[EV93] orthorhombic strontium zirconate (Pnma, no. 62), silver replacing strontium, 1 in 8: net spin moment of the cell = 0.997 μB, largest spin moment on one atom = 0.311 μB
[DFT-r2SCAN] tetragonal BiCoLa3 (I4/mcm, no. 140), (100) surface plane, 14.9 Å film: work function = 2.22 eV
[DFT-r2SCAN] rhombohedral SnVO2 (R-3m, no. 166), lead replacing tin, 25% Pb: spin polarisation near the Fermi level = 76.86 %, net spin moment of the cell = 7.638 μB, largest spin moment on one atom = 1.642 μB
[HSEsol] AgAu8, (110)-cut slab, about 12 Å thick ({100} on the underlying cubic axes): calculated band gap = 0.00 eV
[HSE12s] PdPtMg3, (001)-cut slab, about 9 Å thick ({110} on the underlying tetragonal axes), with Li for the outermost Mg: density of states within about 0.2 eV of the Fermi level = 0.284 states/eV per atom
[DFT-HSE06] monoclinic Zn3Hg4Se2Te5 (Cm, no. 8), lithium replacing mercury (site 3 of 4), 1 in 12 (remark: doubtful: it includes the strain energy of another functional's geometry): substitution energy = -1.01 eV
[vdW-DF-cx] Hf3Se (Cmcm), (110) surface, 10.1 Å film: density of states within about 0.2 eV of the Fermi level = 0.989 states/eV per atom
[HISS] trigonal BiMnCsCl6 (P312, no. 149), (11-20) surface plane, 3.4 Å film: electron affinity = 3.72 eV
[PBEsol+DMFT] Fe3GaSn2 (P6/mmm): largest lasting moment of a d shell in the paramagnet = 1.697 μB, largest instantaneous moment of a d shell = 2.278 μB
[DFT (LDA)] tetragonal Al3Ni2V (P4/mmm, no. 123), neutral aluminum vacancy (13-fold site), 24-atom cell, from the pure elements (remark: doubtful: it includes the strain energy of another functional's geometry): formation energy = 3.37 eV
[DFT-r2SCAN] Sr3Pd2As3 (Cmcm): volume = 24.7 Å³/atom
[DFT-r2SCAN] triclinic Cd7MgS4Se4 (P1, no. 1), neutral cadmium self-interstitial, 32-atom cell: largest shift of a host atom = 0.307 Å
[DFT-r2SCAN] PtPd3Se8 (C2/m), neutral Se interstitial, 36-atom cell: density of states within about 0.4 eV of the Fermi level = 0.371 states/eV per atom
[r2SCAN+rVV10] Sc2GaAlN4 (Pm), Cd substituting for Ga, 1 in 4 (remark: doubtful: it includes the strain energy of another functional's geometry): substitution energy = 3.48 eV
[DFT-PBEsol] tetragonal AuSrP (I41md, no. 109), (100) surface plane, 6.4 Å film (remark: doubtful): density of states within about 0.2 eV of the Fermi level = 0.410 states/eV per atom
[DFT-r2SCAN] tetragonal CoMnSi2 (P4/mmm, no. 123): density of states within about 0.4 eV of the Fermi level = 0.273 states/eV per atom
[DFT-HSE06] Ru2CoAl3 (P4/mmm), (101) surface, 8.4 Å film: magnetic moment = 0.32 μB/atom
[DFT-HSE06] orthorhombic Al4Co2Ru3Ta (Amm2, no. 38): density of states within about 0.2 eV of the Fermi level = 0.228 states/eV per atom, spin polarisation near the Fermi level = 4.64 %
[DFT-r2SCAN] triclinic SnInSe3 (P-1, no. 2): density of states within about 0.2 eV of the Fermi level = 0.238 states/eV per atom
[PBE0] CuSeO4 (P-1), H substituting for O (site 2 of 4), 1 in 24: calculated widest gap near the Fermi level = 3.639 eV, calculated gap between filled and empty levels = 3.639 eV, net spin moment of the cell = 5 μB, largest spin moment on one atom = 0.783 μB
[DFT-PBEsol] trigonal PtZr6Ge2 (P31m, no. 157), neutral platinum antisite on the germanium site, 27-atom cell, from the pure elements: formation energy = 0.70 eV
[DFT-PBEsol] tetragonal Ir4YGe6 (I-42m, no. 121): lowest optical phonon at the zone centre (negative if imaginary) = 78.18 cm⁻¹
[DFT-PBEsol] monoclinic Au2Ba8P2TeSeS2 (Pm, no. 6): volume = 35.4 Å³/atom
[DFT-PBEsol] tetragonal PtPd5Yb2 (I4/mmm, no. 139): volume = 16.5 Å³/atom
[DFT-r2SCAN] tetragonal CuRuSr2O6 (I4/m, no. 87), (100) surface plane, 10.5 Å film (remark: doubtful): work function = 5.47 eV
[DFT-r2SCAN] MoPAs (Cmc21), (010) surface, 17.2 Å film: mean distance to the nearest neighbour = 2.365 Å, distance between the film's outermost nuclei = 16.26 Å, shortest distance between two atoms = 2.278 Å
[DFT-HSE06] SrCrNiP2 (I-4m2), (100) surface, 7.6 Å film (remark: doubtful): calculated band gap = 0.00 eV
[DFT-r2SCAN] tetragonal In2Ru2LaB (P4/mmm, no. 123), phosphorus replacing boron, 1 in 4: density of states within about 0.4 eV of the Fermi level = 0.444 states/eV per atom
[DFT-r2SCAN] orthorhombic VMoSr4O8 (Cmmm, no. 65), neutral strontium self-interstitial, 28-atom cell: density of states within about 0.4 eV of the Fermi level = 0.218 states/eV per atom, spin polarisation near the Fermi level = 85.65 %, net spin moment of the cell = 7.863 μB, largest spin moment on one atom = 1.493 μB
[r2SCAN+SOC] cubic GaRhFeZr (F-43m, no. 216), (110) surface plane, 4.3 Å film: work function = 3.96 eV
[DFT-PBEsol] orthorhombic InMgAg2Sr12 (Cmmm, no. 65) (remark: doubtful: it relaxed to a cell whose proportions differ from the given one's by over 8%): volume = 41.3 Å³/atom
[DFT-HSE06] Zn7S6Se (R3m): lattice constant a = 3.862 Å, lattice constant c = 66.37 Å